Simulation summary

Task: estimate the PBE0-D3(BJ) on r²SCAN+rVV10 geometries result for the reaction B-C + HF → B-F + H-C of one molecule with one B-C bond in a-SiBCN containing 8 at.% H (Si₂₈B₂₄N₅₄C₈H₁₀ cell) (at one 1.61 Å bond taken as typical, where the attacked boron bonds to 2 N and 1 C and the departing carbon to 1 B and 3 Si, making angles of 102°, 110° and 132° with the bond) (remark: the glass is a bond-switching model; this glass's gap and easiest reactions may be those of defects).
Answer: calculated Eg (Γ point, unreacted cell without the molecule) 4.30 eV, calculated Γ–Γ gap of the periodic cell at the reactant-complex geometry 4.32 eV, calculated Γ-point band gap of the cell at the transition state 4.27 eV and calculated Γ–Γ gap of the periodic cell in the product configuration 4.29 eV

Task: estimate the PBE0-D3(BJ) on r²SCAN+rVV10 geometries result for the reaction Si-O + HCl → Si-Cl + H-O of one molecule with one Si-O bond in organosilicate glass (SiCOH) in porous form (methyl:Si = 2:3, cell formula Si₂₇C₁₈O₄₅H₅₄) (a single typical 1.62 Å bond between the attacked Si (bound to 3 O, 1 C) and the leaving O (bound to 2 Si, bond angle 150°)) (remark: the glass is a bond-switching model).
Answer: calculated Eg (Γ point, unreacted cell without the molecule) 7.70 eV, calculated Γ–Γ gap of the periodic cell at the reactant-complex geometry 7.74 eV, calculated Γ-point band gap of the cell at the transition state 6.95 eV and calculated Γ–Γ gap of the periodic cell in the product configuration 7.69 eV

Task: estimate the PBE0-D3(BJ) on r²SCAN+rVV10 geometries result for the reaction Si-O + HF → Si-F + H-O of one molecule with one Si-O bond in amorphous SiOCN with 11% H (modelled as Si40O40N18C10H14) (at one 1.64 Å bond picked for a low product, with the attacked Si bonded to 3 O and 1 C, and the leaving O to 2 Si at an angle of 144° to the bond) (remark: the glass is a bond-switching model).
Answer: calculated Eg (Γ point, unreacted cell without the molecule) 6.46 eV, calculated Γ–Γ gap of the periodic cell at the reactant-complex geometry 6.42 eV, calculated Γ-point band gap of the cell at the transition state 6.40 eV and calculated Γ–Γ gap of the periodic cell in the product configuration 6.44 eV

Task: estimate the PBE0-D3(BJ) on r²SCAN+rVV10 geometries result for the reaction Al-O + NH3 → Al-NH2 + H-O of one molecule with one Al-O bond in amorphous Al2O3 (at one 1.91 Å bond picked as typical, with the attacked Al bonded to 5 O, and the leaving O to 4 Al at angles of 91°, 92° and 156° to the bond) (remark: a learned potential made the glass; the starting state may be no true minimum).
Answer: calculated Γ–Γ gap of the periodic cell at the reactant-complex geometry 6.44 eV

Q: What does r²SCAN+rVV10 give for the reaction P-O + H2 → P-H + H-O of one molecule with one P-O bond in phosphosilicate glass with one P to eight Si (modelled as Si32P4O74) (at one 1.55 Å bond picked for a low transition state, with the attacked P bonded to 4 O, and the leaving O to 1 P and 1 Si at an angle of 147° to the bond) (remark: the glass is a bond-switching model; the highest of 2 saddles; the H passes by way of another atom; a higher saddle may lie on the way)?
A: The calculated Γ-point band gap of the cell at the transition state is 4.33 eV.

Q: What does PBE0-D3(BJ) on r²SCAN+rVV10 geometries give for the reaction Hf-O + H2O → Hf-OH + H-O of one molecule with one Hf-O bond in amorphous Hf2Si2O5N2 (at one 1.96 Å bond picked for a low product, with the attacked Hf bonded to 6 O, and the leaving O to 2 Hf at an angle of 147° to the bond) (remark: a learned potential made the glass; the attacked bond doesn't fully break)?
A: The calculated Γ-point band gap of the cell at the transition state is 4.95 eV and the calculated Γ–Γ gap of the periodic cell in the product configuration is 5.03 eV.

Task: estimate the PBE0-D3(BJ) on r²SCAN+rVV10 geometries result for the reaction Si-O + HF → Si-F + H-O of one molecule with one Si-O bond in densified a-SiO₂ (single reaction site picked for a low TS: breaking bond 1.65 Å, first shell of attacked Si 4 O, first shell of leaving O 2 Si, angle at leaving atom 123°) (remark: the glass is a bond-switching model).
Answer: calculated Eg (Γ point, unreacted cell without the molecule) 8.34 eV, calculated Γ–Γ gap of the periodic cell at the reactant-complex geometry 8.33 eV, calculated Γ-point band gap of the cell at the transition state 8.14 eV and calculated Γ–Γ gap of the periodic cell in the product configuration 8.38 eV

Q: What does r²SCAN+rVV10 give for the reaction Si-N + NH3 → Si-NH2 + H-N of one molecule with one Si-N bond in silicon-rich hydrogenated amorphous silicon nitride (SiN:H) with 13% H (modelled as Si52N56H16) (at one 1.78 Å bond picked as typical, with the attacked Si bonded to 3 N and 1 Si, and the leaving N to 3 Si at angles of 116° and 122° to the bond) (remark: the glass is a bond-switching model)?
A: The calculated Eg (Γ point, unreacted cell without the molecule) is 2.65 eV and the calculated Γ–Γ gap of the periodic cell at the reactant-complex geometry is 2.65 eV.

Task: estimate the PBE0-D3(BJ) on r²SCAN+rVV10 geometries result for the reaction P-O + HF → P-F + H-O of one molecule with one P-O bond in borophosphosilicate glass with three B and two P to 14 Si (modelled as Si28B6P4O75) (at one 1.57 Å bond picked as typical, with the attacked P bonded to 4 O, and the leaving O to 1 P and 1 Si at an angle of 134° to the bond) (remark: the glass is a bond-switching model).
Answer: calculated Eg (Γ point, unreacted cell without the molecule) 7.81 eV, calculated Γ–Γ gap of the periodic cell at the reactant-complex geometry 7.78 eV and calculated Γ–Γ gap of the periodic cell in the product configuration 7.76 eV

Q: What does PBE0-D3(BJ) on r²SCAN+rVV10 geometries give for the reaction Si-H + HF → Si-F + H2 of one molecule with one Si-H bond in a-SiCN:H with 39 at.% H (modeled as Si₃₆N₂₂C₂₈H₅₄) (one representative bond, length 1.47 Å, reacting Si center with 1 H and 3 N neighbors, departing H with 1 Si) (remark: the glass is a bond-switching model)?
A: The calculated Eg (Γ point, unreacted cell without the molecule) is 5.49 eV, the calculated Γ–Γ gap of the periodic cell at the reactant-complex geometry is 5.54 eV, the calculated Γ-point band gap of the cell at the transition state is 5.42 eV and the calculated Γ–Γ gap of the periodic cell in the product configuration is 5.53 eV.

Task: estimate the PBE0-D3(BJ) on r²SCAN+rVV10 geometries result for the reaction Si-Si + H2O → Si-OH + H-Si of one molecule with one Si-Si bond in SiOₓ (amorphous, x = 1.5, cell formula Si₄₄O₆₆) (at one representative 2.33 Å bond, attacked Si coordinated to 3 O and 1 Si, leaving Si coordinated to 1 O and 3 Si at 104°, 108° and 114° to that bond) (remark: the glass is a bond-switching model; the highest of 2 saddles).
Answer: calculated Γ-point band gap of the cell at the transition state 4.54 eV

Task: estimate the PBE0-D3(BJ) on r²SCAN+rVV10 geometries result for the reaction Si-Si + HCl → Si-Cl + H-Si of one molecule with one Si-Si bond in Si₄₀C₄₄H₆₀ model of a-SiC:H at 42 at% H (one typical scissile bond of 2.4 Å, first coordination shell of the attacked Si: 1 H, 1 C, 2 Si, of the leaving Si: 3 C, 1 Si at 89°, 111° and 119° from the bond) (remark: the glass is a bond-switching model).
Answer: calculated Eg (Γ point, unreacted cell without the molecule) 4.57 eV, calculated Γ–Γ gap of the periodic cell at the reactant-complex geometry 4.58 eV and calculated Γ–Γ gap of the periodic cell in the product configuration 4.59 eV

Q: What does PBE0-D3(BJ) on r²SCAN+rVV10 geometries give for the reaction Hf-O + H2 → Hf-H + H-O of one molecule with one Hf-O bond in HfO₂ in the amorphous state (one typical site with d(Hf–O) = 2 Å, CN(attacked Hf) = 5 O, CN(leaving O) = 4 Hf, ∠Hf–O–Hf = 102°, 108° and 123° to this bond) (remark: a learned potential made the glass; the attacked bond doesn't fully break)?
A: The calculated Γ–Γ gap of the periodic cell in the product configuration is 5.86 eV.

Q: What does r²SCAN+rVV10 give for the reaction Al-O + HF → Al-F + H-O of one molecule with one Al-O bond in amorphous HfAl2O5 (at one 1.85 Å bond picked for a low transition state, with the attacked Al bonded to 5 O, and the leaving O to 3 Al at angles of 95° and 125° to the bond) (remark: a learned potential made the glass; the molecule falls apart with no barrier; the attacked bond doesn't fully break)?
A: The calculated Γ–Γ gap of the periodic cell in the product configuration is 4.44 eV.

Task: estimate the r²SCAN+rVV10 result for the reaction Si-N + H2O → Si-OH + H-N of one molecule with one Si-N bond in Si₂N₂O in the amorphous state (a single typical 1.75 Å bond between the attacked Si (bound to 4 N) and the leaving N (bound to 3 Si, angles to the bond 109° and 121°)) (remark: a learned potential made the glass; the attacked bond doesn't fully break).
Answer: calculated Γ-point band gap of the cell at the transition state 3.93 eV and calculated Γ–Γ gap of the periodic cell in the product configuration 3.84 eV

Q: What does r²SCAN+rVV10 give for the reaction Al-N + H2 → Al-H + H-N of one molecule with one Al-N bond in AlN in the amorphous state (for cleavage of one 1.79 Å bond chosen for its low final-state energy, with attack on Al bound to 4 N and the leaving N bridging 3 Al at 107° and 136° to the cleaved bond) (remark: a learned potential made the glass; the attacked bond doesn't fully break)?
A: The calculated Γ-point band gap of the cell at the transition state is 2.85 eV and the calculated Γ–Γ gap of the periodic cell in the product configuration is 2.87 eV.

Task: estimate the PBE0-D3(BJ) on r²SCAN+rVV10 geometries result for the reaction Si-H + HF → Si-F + H2 of one molecule with one Si-H bond in hydrogenated amorphous silicon carbonitride (SiCN:H) with 21% H (modelled as Si46N32C26H28) (at one 1.49 Å bond picked as typical, with the attacked Si bonded to H at 1.49, N at 1.87, C at 1.88 and C at 1.98 Å, and the leaving H to 1 Si) (remark: the glass is a bond-switching model; this glass's gap and easiest reactions may be those of defects).
Answer: calculated Eg (Γ point, unreacted cell without the molecule) 3.42 eV, calculated Γ–Γ gap of the periodic cell at the reactant-complex geometry 3.41 eV, calculated Γ-point band gap of the cell at the transition state 3.40 eV and calculated Γ–Γ gap of the periodic cell in the product configuration 3.39 eV

Q: What does PBE0-D3(BJ) on r²SCAN+rVV10 geometries give for the reaction Si-OH + NH3 → Si-NH2 + H2O of one molecule with one Si-OH bond in non-crystalline SiO₂ with 1 mol of OH per 6 mol of Si (simulation cell Si₃₆O₇₅H₆) (local environment of one typical 1.61 Å bond: 4 O around the attacked Si, 1 H and 1 Si on the leaving O, whose remaining bond makes 119° with that bond) (remark: the glass is a bond-switching model)?
A: The calculated Eg (Γ point, unreacted cell without the molecule) is 8.08 eV, the calculated Γ–Γ gap of the periodic cell at the reactant-complex geometry is 7.87 eV, the calculated Γ-point band gap of the cell at the transition state is 6.32 eV and the calculated Γ–Γ gap of the periodic cell in the product configuration is 6.87 eV.

Task: estimate the r²SCAN+rVV10 result for the reaction Ca-O + H2O → Ca-OH + H-O of one molecule with one Ca-O bond in CaMgSi₂O₆ in the amorphous state (at one 2.24 Å bond picked for a low transition state, with the attacked Ca bonded to 5 O, and the leaving O to 1 Si, 1 Mg and 1 Ca at angles of 99° and 107° to the bond) (remark: a learned potential made the glass).
Answer: calculated Eg (Γ point, unreacted cell without the molecule) 4.63 eV and calculated Γ–Γ gap of the periodic cell at the reactant-complex geometry 4.71 eV